Computed values

ZrTiS4 in P4/nbm; PBEsol (remark: doubtful: the gap is so narrow that the bands may be inverted); mean electron effective mass: 0.72 m_e
TaNbO$_{5}$ in #12, uniaxial [010] strain of -3.6%, laterally clamped; PBEsol; mean electron effective mass: 0.71 m_e
Ge$_{3}$Si$_{3}$N$_{8}$ in #6; PBE+D3; mean electron effective mass: 0.36 m_e
InAlO$_{3}$ in #12; r²SCAN; mean electron effective mass: 0.29 m_e